## TlBaLaI6 (P312, #149)
DFT-r2SCAN results
cell volume per atom: 59.8 Å³/atom

## K3VO4 (P21/m, #11)
DFT-HSE06 results
theoretical band gap Eg: 5.60 eV

## MnPtGe (Pnma, #62)
DFT-r2SCAN results
shear modulus: 36 GPa
Young's modulus of elasticity: 100 GPa

## perovskite YMnO3
r2SCAN+U+rVV10 results
highest magnetic moment on any atom: 3.34 μB
saturation magnetization: 0.83 T
lowest energy among non-FM spin configurations, referenced to FM: 2 meV per magnetic atom
experiment: ordered moment 3.1 μB (orthorhombic, for Mn, helical magnetic structure, neutron diffraction); YMnO3 (hexagonal, P63cm): saturation moment per atom 0.04 μB (in a saturating field, average per Mn over oxygen-deficient strained film on Al2O3 with coexisting ferromagnetic and antiferromagnetic regions, SQUID magnetometry)